CeAg2N2 (P-3m1) by TM → electronic DOS in a window of about ±0.2 eV centered on the Fermi energy 0.138 states/eV per atom
W4AuGeC2 (P-6m2), on the lattice of Cr4AuGeC2 by rMS-RPBEl → electronic DOS in a window of about ±0.2 eV centered on the Fermi energy 0.552 states/eV per atom
La4Ge2SSe (Cmmm) by SCAN → electronic DOS in a window of about ±0.2 eV centered on the Fermi energy 0.239 states/eV per atom
Ti2WAl2 (C2/m), at 15 GPa by hybrid DFT (HSE06) → electronic DOS in a window of about ±0.2 eV centered on the Fermi energy 0.452 states/eV per atom
Fe2CaC2 (I4/mmm), at 2 GPa by r²SCAN-L → electronic DOS in a window of about ±0.2 eV centered on the Fermi energy 0.555 states/eV per atom
MnRuSe2 (P-4m2) by DFT (LDA) → electronic DOS in a window of about ±0.2 eV centered on the Fermi energy 0.627 states/eV per atom, mean magnitude of the group velocity on the Fermi surface 2.686 10⁵ m/s, spin polarization ratio near the Fermi energy -40.01 %, largest local magnetic moment (spin contribution) 1.997 Bohr magnetons, MAE (positive for easy axis) 0.018 meV per atom, E_MCA/V (easy axis positive) 0.149 MJ/m³
Au3Ag2Pd4 (Immm) by DFT (r2SCAN) → electronic DOS in a window of about ±0.2 eV centered on the Fermi energy 0.478 states/eV per atom
RhLaCd2 (Cmcm), uniaxially strained by +3% along [010] by TM → electronic DOS in a window of about ±0.2 eV centered on the Fermi energy 0.579 states/eV per atom